| compound | symmetry | method | B$_{0}$ [GPa] |
|---|---|---|---|
| Ca2Ru4Ge2AsP | Amm2 | DFT-HSE06 | 119 |